SiO₂ on the basal planes of 4H-SiC, C atom (bonded to 1 C at 1.30 Å and 2 Si at 1.83 Å; bonded to the added C; 6.1 Å into the 4H-SiC from the interface at the C face (000-1) of 4H-SiC) at interstitial C (charge +1; spin moment 1 μB; 5.3 Å into the 4H-SiC from the interface at the C face (000-1) of 4H-SiC) in a stack by HSE06 (remark: one small model of the interface) => ground-state intrinsic atomic orbital (IAO) charge on the carbon atom -0.38 e